Simulation summary

amorphous SiO2 with 4.1 OH groups/nm², Cl atom (in ClHHfO; bonded to Hf; accepting an H bond from O) of the adsorbed product of the step (O)2HfCl2* + H2O → (O)2HfCl(OH)* + HCl (earlier: HfCl4 binds at O-H and loses Cl as HCl, then the grafted group loses Cl as HCl to another O-H), coverage 0.69 per nm² | r²SCAN ΔSCF on r²SCAN+rVV10 geometries (remark: its lab check passed, but had no case like this; one small patch, and a learned potential made the glass; the surface is metastable, as it has a lower form; the product may have lower forms) | binding energy Eb of the chlorine 2p3/2 level with respect to the vacuum level of the surface without adsorbates (calibrated to one measured line) 205.05 eV